DFT results

Compound & Symmetry & Case & Method & Remark & Result \\
\hline
CrGaAl2 & I4/mmm & Ti substituting for Cr, 1 in 8 & DFT-HSE06 & doubtful & total spin magnetic moment of the cell 2.651 μB \\
SnGe3Si6 & #8 & neutral Vac_Si (site 4 of 6), 30-atom simulation cell & WC & doubtful & total spin magnetic moment of the cell 0.456 μB; largest single-site spin moment (m_max) 0.030 μB \\
ZnTiSiO5 & #9 & Sb_Si, 1-in-4 replacement & DFT-PBEsol & - & total spin magnetic moment of the cell 1 μB; largest single-site spin moment (m_max) 0.152 μB \\
La3BiO6 & #148 & Sr_La, 1-in-12 replacement & DFT-r2SCAN & - & total spin magnetic moment of the cell 1 μB; largest single-site spin moment (m_max) 0.135 μB \\
LiZnCl3 & #36 & Cu_Zn, 1-in-6 replacement & r²SCAN+D3(BJ) & - & total spin magnetic moment of the cell 1 μB; largest single-site spin moment (m_max) 0.598 μB \\
Cu2CrSe4 & #121 & neutral Cr_Cu, 35-atom simulation cell & r²SCAN+rVV10 & - & total spin magnetic moment of the cell 5 μB; largest single-site spin moment (m_max) 3.056 μB \\
Ga4VO8 & #12 & Sn_Ga (4-fold site), 1-in-8 replacement & r²SCAN+rVV10 & - & total spin magnetic moment of the cell 3 μB; largest single-site spin moment (m_max) 1.270 μB \\
BaLa2ZnS5 & I4/mcm & Hf substituting for La, 1 in 8 & DFT-r2SCAN & - & total spin magnetic moment of the cell 1 μB; largest single-site spin moment (m_max) 0.338 μB \\
3R-LaCuO2 & - & Cd_La, 1-in-8 replacement & DFT (LDA) & - & total spin magnetic moment of the cell 0.988 μB; largest single-site spin moment (m_max) 0.087 μB \\
LiH3NI & #4 & neutral Vac_H (site 3 of 3), 24-atom simulation cell & TASK & - & total spin magnetic moment of the cell 1 μB \\
FeIr3 & #123 & Pd_Fe, 1-in-8 replacement & OFR2 & doubtful & total spin magnetic moment of the cell 2.391 μB \\
Rb2TeAt6 & #87 & neutral At_Te, 36-atom simulation cell & DFT-PBEsol & doubtful: the moment doesn't fit the electron count, so bands are partly filled on this k-mesh & total spin magnetic moment of the cell 0.501 μB; largest single-site spin moment (m_max) 0.132 μB \\